{"compound": "Ag2BiO3", "space_group": "No. 52", "system": "structure optimized with r2SCAN, axes chosen so that c > b > a", "method": "DFT (PBEsol)", "remark": "its Fermi surface is small, so slight doping could change this greatly", "ballistic conductance per area (across the (111) plane) [×10¹⁵ S/m²]": 0.0498}
{"compound": "CRe2", "space_group": "No. 194", "system": "r2SCAN-optimized geometry", "method": "DFT (PBEsol)", "ballistic conductance per area (across the (0001) plane) [×10¹⁵ S/m²]": 0.914, "ballistic conductance per area (across the (10-10) plane) [×10¹⁵ S/m²]": 0.510, "ballistic conductance per area (across the (11-20) plane) [×10¹⁵ S/m²]": 0.506, "ballistic conductance per area (across the (10-11) plane) [×10¹⁵ S/m²]": 0.570}
{"compound": "AuCaGa", "space_group": "No. 62", "system": "r2SCAN-optimized geometry with lattice parameters b < a < c", "method": "r2SCAN + SOC", "ballistic conductance per area (across the (111) plane) [×10¹⁵ S/m²]": 0.395}
{"compound": "Au3K2", "space_group": "No. 71", "system": "structure optimized with r2SCAN, axes chosen so that c > b > a", "method": "r2SCAN meta-GGA", "ballistic conductance per area (across the (111) plane) [×10¹⁵ S/m²]": 0.323}
{"compound": "MnP-type PdSi", "space_group": "Pnma", "method": "r2SCAN meta-GGA", "remark": "not checked against measurements", "ballistic conductance per area (across the (001) plane) [×10¹⁵ S/m²]": 0.459, "ballistic conductance per area (across the (100) plane) [×10¹⁵ S/m²]": 0.611, "ballistic conductance per area (across the (010) plane) [×10¹⁵ S/m²]": 0.496, "ballistic conductance per area (across the (110) plane) [×10¹⁵ S/m²]": 0.542, "ballistic conductance per area (across the (101) plane) [×10¹⁵ S/m²]": 0.580, "ballistic conductance per area (across the (011) plane) [×10¹⁵ S/m²]": 0.501}
{"compound": "half-Heusler LiInSn", "space_group": "F-43m", "system": "r2SCAN structure", "method": "LAK", "remark": "its Fermi surface is small, so slight doping could change this greatly", "ballistic conductance per area (across the (001) plane) [×10¹⁵ S/m²]": 0.0126, "ballistic conductance per area (across the (110) plane) [×10¹⁵ S/m²]": 0.0123, "ballistic conductance per area (across the (111) plane) [×10¹⁵ S/m²]": 0.0118}
{"compound": "PtScSi", "space_group": "No. 62", "system": "r2SCAN-optimized geometry with lattice parameters b < a < c", "method": "r2SCAN + SOC", "ballistic conductance per area (across the (111) plane) [×10¹⁵ S/m²]": 0.482}
{"compound": "FeB-type HfSi", "space_group": "Pnma", "method": "HSE06 hybrid DFT", "remark": "not checked against measurements", "ballistic conductance per area (across the (001) plane) [×10¹⁵ S/m²]": 0.211, "ballistic conductance per area (across the (100) plane) [×10¹⁵ S/m²]": 0.223, "ballistic conductance per area (across the (010) plane) [×10¹⁵ S/m²]": 0.240, "ballistic conductance per area (across the (110) plane) [×10¹⁵ S/m²]": 0.233, "ballistic conductance per area (across the (101) plane) [×10¹⁵ S/m²]": 0.220, "ballistic conductance per area (across the (011) plane) [×10¹⁵ S/m²]": 0.235}
{"compound": "Bi3In4Pb", "space_group": "No. 140", "system": "r2SCAN-optimized geometry", "method": "LAK", "remark": "without dispersion, so weakly bound layers or chains may lie too far apart", "ballistic conductance per area (across the (001) plane) [×10¹⁵ S/m²]": 0.173, "ballistic conductance per area (across the (100) plane) [×10¹⁵ S/m²]": 0.386, "ballistic conductance per area (across the (110) plane) [×10¹⁵ S/m²]": 0.364, "ballistic conductance per area (across the (101) plane) [×10¹⁵ S/m²]": 0.343, "ballistic conductance per area (across the (111) plane) [×10¹⁵ S/m²]": 0.345}
{"compound": "B2Ir6Sn5", "space_group": "No. 189", "system": "r2SCAN-optimized geometry", "method": "DFT (PBEsol)", "ballistic conductance per area (across the (0001) plane) [×10¹⁵ S/m²]": 0.327, "ballistic conductance per area (across the (10-10) plane) [×10¹⁵ S/m²]": 0.230, "ballistic conductance per area (across the (11-20) plane) [×10¹⁵ S/m²]": 0.237, "ballistic conductance per area (across the (10-11) plane) [×10¹⁵ S/m²]": 0.274}
{"compound": "LuPd2Ge", "space_group": "Pnma", "system": "r2SCAN structure, axes c < b < a", "method": "LAK", "ballistic conductance per area (across the (001) plane) [×10¹⁵ S/m²]": 0.184, "ballistic conductance per area (across the (100) plane) [×10¹⁵ S/m²]": 0.193, "ballistic conductance per area (across the (010) plane) [×10¹⁵ S/m²]": 0.309, "ballistic conductance per area (across the (110) plane) [×10¹⁵ S/m²]": 0.247, "ballistic conductance per area (across the (101) plane) [×10¹⁵ S/m²]": 0.195, "ballistic conductance per area (across the (011) plane) [×10¹⁵ S/m²]": 0.233}
{"compound": "IrSn2", "space_group": "No. 225", "system": "r2SCAN-optimized geometry", "method": "r2SCAN + SOC", "ballistic conductance per area (across the (001) plane) [×10¹⁵ S/m²]": 0.554, "ballistic conductance per area (across the (110) plane) [×10¹⁵ S/m²]": 0.584, "ballistic conductance per area (across the (111) plane) [×10¹⁵ S/m²]": 0.609}
{"compound": "titanium diphosphide (TiP2)", "space_group": "No. 62", "system": "r2SCAN-optimized geometry with lattice parameters b < a < c", "method": "HSE06 hybrid DFT", "ballistic conductance per area (across the (111) plane) [×10¹⁵ S/m²]": 0.189}
{"compound": "LaZn4", "space_group": "No. 63", "system": "r2SCAN-relaxed structure, c < a < b", "method": "r2SCAN meta-GGA", "ballistic conductance per area (across the (111) plane) [×10¹⁵ S/m²]": 0.454}
{"compound": "AuCaCd", "space_group": "No. 62", "system": "r2SCAN-optimized geometry with lattice parameters b < a < c", "method": "DFT (PBEsol)", "ballistic conductance per area (across the (001) plane) [×10¹⁵ S/m²]": 0.425, "ballistic conductance per area (across the (100) plane) [×10¹⁵ S/m²]": 0.401, "ballistic conductance per area (across the (010) plane) [×10¹⁵ S/m²]": 0.462, "ballistic conductance per area (across the (110) plane) [×10¹⁵ S/m²]": 0.485, "ballistic conductance per area (across the (101) plane) [×10¹⁵ S/m²]": 0.416, "ballistic conductance per area (across the (011) plane) [×10¹⁵ S/m²]": 0.479}
{"compound": "CaGe2Ir2", "space_group": "No. 139", "system": "r2SCAN-optimized geometry", "method": "r2SCAN + SOC", "ballistic conductance per area (across the (001) plane) [×10¹⁵ S/m²]": 0.455, "ballistic conductance per area (across the (100) plane) [×10¹⁵ S/m²]": 0.354, "ballistic conductance per area (across the (110) plane) [×10¹⁵ S/m²]": 0.333, "ballistic conductance per area (across the (101) plane) [×10¹⁵ S/m²]": 0.370, "ballistic conductance per area (across the (111) plane) [×10¹⁵ S/m²]": 0.344}
{"compound": "CuSi4Zr2", "space_group": "No. 63", "system": "r2SCAN-relaxed structure, c < a < b", "method": "DFT (PBEsol)", "ballistic conductance per area (across the (001) plane) [×10¹⁵ S/m²]": 0.354, "ballistic conductance per area (across the (100) plane) [×10¹⁵ S/m²]": 0.397, "ballistic conductance per area (across the (010) plane) [×10¹⁵ S/m²]": 0.168, "ballistic conductance per area (across the (110) plane) [×10¹⁵ S/m²]": 0.397, "ballistic conductance per area (across the (101) plane) [×10¹⁵ S/m²]": 0.334, "ballistic conductance per area (across the (011) plane) [×10¹⁵ S/m²]": 0.354}
{"compound": "Mo6S8Tl", "space_group": "No. 148", "system": "r2SCAN-optimized geometry", "method": "r2SCAN meta-GGA", "ballistic conductance per area (across the (0001) plane) [×10¹⁵ S/m²]": 0.182, "ballistic conductance per area (across the (10-10) plane) [×10¹⁵ S/m²]": 0.193, "ballistic conductance per area (across the (11-20) plane) [×10¹⁵ S/m²]": 0.191, "ballistic conductance per area (across the (10-11) plane) [×10¹⁵ S/m²]": 0.192}
{"compound": "BPd2", "space_group": "No. 58", "method": "RPBE", "remark": "not checked against measurements", "ballistic conductance per area (across the (111) plane) [×10¹⁵ S/m²]": 0.559, "ballistic conductance per area (mean over all planes) [×10¹⁵ S/m²]": 0.630}
{"compound": "GaPdSc", "space_group": "No. 62", "system": "r2SCAN-optimized geometry with lattice parameters b < a < c", "method": "LAK", "ballistic conductance per area (across the (111) plane) [×10¹⁵ S/m²]": 0.591}
{"compound": "CaBe2Ge2-type Ge2LaPt2", "system": "r2SCAN-optimized geometry", "method": "HSE06 hybrid DFT", "ballistic conductance per area (across the (001) plane) [×10¹⁵ S/m²]": 0.234, "ballistic conductance per area (across the (100) plane) [×10¹⁵ S/m²]": 0.616, "ballistic conductance per area (across the (110) plane) [×10¹⁵ S/m²]": 0.614, "ballistic conductance per area (across the (101) plane) [×10¹⁵ S/m²]": 0.573, "ballistic conductance per area (across the (111) plane) [×10¹⁵ S/m²]": 0.589}
{"compound": "OsSiTi", "space_group": "No. 46", "system": "r2SCAN-relaxed structure, c < a < b", "method": "r2SCAN + SOC", "ballistic conductance per area (across the (111) plane) [×10¹⁵ S/m²]": 0.212}
{"compound": "B19 IrW", "method": "LAK", "remark": "not checked against measurements", "ballistic conductance per area (across the (001) plane) [×10¹⁵ S/m²]": 0.761, "ballistic conductance per area (across the (100) plane) [×10¹⁵ S/m²]": 0.976, "ballistic conductance per area (across the (010) plane) [×10¹⁵ S/m²]": 0.955, "ballistic conductance per area (across the (110) plane) [×10¹⁵ S/m²]": 1.01, "ballistic conductance per area (across the (101) plane) [×10¹⁵ S/m²]": 0.920, "ballistic conductance per area (across the (011) plane) [×10¹⁵ S/m²]": 0.950}
{"compound": "InPbRh3S2", "space_group": "No. 166", "system": "r2SCAN-optimized geometry", "method": "LAK", "ballistic conductance per area (across the (0001) plane) [×10¹⁵ S/m²]": 0.0940, "ballistic conductance per area (across the (10-10) plane) [×10¹⁵ S/m²]": 0.190, "ballistic conductance per area (across the (11-20) plane) [×10¹⁵ S/m²]": 0.189, "ballistic conductance per area (across the (10-11) plane) [×10¹⁵ S/m²]": 0.184}